Crystal & Space group & Method & Calculated E$_g$ (direct) [eV] \\
\hline
NaS & C2/m & rSCAN & 1.732 \\